DFT results

compound; symmetry; case; functional; calculated energy gap [eV]
Sn2Cu4Sr; I4/mcm, tetragonal; (001)-plane biaxial strain: +2.4%; HSE06; 0.00